[HISS] 3C-silicon carbide, Mn_Si center, M_tot = 2 μ_B at q = +1, M_tot = 3 μ_B at q = 0 (remark: such values missed their lab check): emission width at 0 K (electron capture at charge +1) = 0.40 eV, emission width at 0 K (hole capture at charge 0) = 0.36 eV
[HISS] HfZrO4 in Pc, Sb on Hf's site, net spin 1 μB at charge 0 and 0 μB at charge -1 (remark: one charge is never the lowest (negative U); such values missed their lab check): emission width at 0 K (electron capture at charge 0) = 0.61 eV
[DD-r2SCAN] diamond cubic Si in Fd-3m, interstitial C, net spin 0 μB at charge 0 and 1 μB at charge -1 (remark: such values missed their lab check): emission width at 0 K (hole capture at charge -1) = 0.15 eV
[DFT-HSE06] GaP (gallium phosphide), Os_Ga center, M_tot = 1 μ_B at q = 0, M_tot = 2 μ_B at q = -1 (remark: the spin is unsure; such values missed their lab check): emission width at 0 K (electron capture at charge 0) = 0.14 eV, emission width at 0 K (hole capture at charge -1) = 0.15 eV
[HISS] α-aluminum oxide, H_i-Ga_Al pair, M_tot = 1 μ_B at q = 0, M_tot = 0 μ_B at q = -1 (remark: one charge is never the lowest (negative U); such values missed their lab check): emission width at 0 K (electron capture at charge 0) = 0.84 eV, emission width at 0 K (hole capture at charge -1) = 0.80 eV
[DD-r2SCAN] cubic yttria, O_i center, M_tot = 1 μ_B at q = -1, M_tot = 0 μ_B at q = -2 (remark: one charge is never the lowest (negative U); such values missed their lab check): emission width at 0 K (electron capture at charge -1) = 0.63 eV
[HISS] monoclinic HfO2 in P21/c, W on Hf's site next to interstitial H, net spin 1 μB at charge +2 and 2 μB at charge +1, in a metastable form at charge +1 (remark: the pair isn't bound at some charges; the host also self-traps holes; such values missed their lab check): emission width at 0 K (hole capture at charge +1) = 0.57 eV
[HISS] beta-Si3N4 in P63/m, P on Si's site next to P on Si's site, net spin 1 μB at charge +1 and 0 μB at charge 0, in a metastable form at charge 0 (remark: one charge is never the lowest (negative U); such values missed their lab check): emission width at 0 K (electron capture at charge +1) = 0.64 eV, emission width at 0 K (hole capture at charge 0) = 0.65 eV
[DFT-HSE06] zinc-blende InP in F-43m, Tc on In's site, net spin 1 μB at charge +1 and 0 μB at charge 0 (remark: such values missed their lab check): emission width at 0 K (electron capture at charge +1) = 0.12 eV, emission width at 0 K (hole capture at charge 0) = 0.12 eV
[DFT-r2SCAN] GaAs (gallium arsenide), V_As-B_Ga pair, M_tot = 0 μ_B at q = +3, M_tot = 1 μ_B at q = +2 (remark: one charge is never the lowest (negative U); such values missed their lab check): emission width at 0 K (electron capture at charge +3) = 0.08 eV
[DD-r2SCAN] anatase TiO2 in I41/amd, Co on Ti's site, net spin 3 μB at charge 0 and 4 μB at charge -1, in a metastable form at charge 0 (remark: the same atoms are lower as another defect; a lower electronic state was found; such values missed their lab check): emission width at 0 K (electron capture at charge 0) = 0.56 eV
[HISS] AlN (aluminum nitride), Ir_Al center, M_tot = 3 μ_B at q = -1, M_tot = 2 μ_B at q = -2 (remark: such values missed their lab check): emission width at 0 K (hole capture at charge -2) = 0.45 eV
[DD-r2SCAN] baddeleyite (zirconium dioxide), Se_O center, O site type: 4 × Zr at mean 2.21 Å, spin polarization 0 μB at q = +4 and 1 μB at q = +3, metastable minimum used for q = +3 (remark: it has rearranged away from the named sites; one charge is never the lowest (negative U); the host also self-traps holes; such values missed their lab check): emission width at 0 K (hole capture at charge +3) = 0.60 eV
[HISS] cubic diamond (carbon), B_i center, M_tot = 1 μ_B at q = 0, M_tot = 0 μ_B at q = -1 (remark: the same atoms are lower as another defect; may be a broken-symmetry spin state; it has rearranged away from the named sites; such values missed their lab check): emission width at 0 K (electron capture at charge 0) = 0.36 eV, emission width at 0 K (hole capture at charge -1) = 0.31 eV
[HISS] MgO (magnesium oxide), C_O center, M_tot = 2 μ_B at q = 0, M_tot = 1 μ_B at q = -1 (remark: such values missed their lab check): emission width at 0 K (electron capture at charge 0) = 0.70 eV
[DD-r2SCAN] hexagonal La2O3 in P-3m1, N on O's site, net spin 1 μB at charge +2 and 0 μB at charge +1 (remark: one charge is never the lowest (negative U); the host also self-traps holes; such values missed their lab check): emission width at 0 K (hole capture at charge +1) = 0.49 eV
[HISS] monoclinic gallium(III) oxide, Os_Ga center, on Ga bonded to 6 O at 2.00 Å on average, magnetization 2 μB per cell at charge +1 and 1 μB per cell at charge 0 (remark: the host also self-traps holes; such values missed their lab check): emission width at 0 K (hole capture at charge 0) = 0.56 eV
[DD-r2SCAN] GaN (gallium nitride), V_Ga-Al_Ga pair, M_tot = 3 μ_B at q = 0, M_tot = 2 μ_B at q = -1 (remark: the spin is unsure; such values missed their lab check): emission width at 0 K (hole capture at charge -1) = 0.35 eV
[DFT-r2SCAN] α-quartz SiO2 in P3221, C on O's site next to interstitial K, net spin 2 μB at charge +1 and 1 μB at charge 0, in a metastable form at charge 0 (remark: such values missed their lab check): emission width at 0 K (hole capture at charge 0) = 0.62 eV